Calculated properties

Ta2Ru(001) slab (I4/mmm, No. 139), 9.7 Å film / GGA-PBEsol / γ_surf 3.8 J m⁻²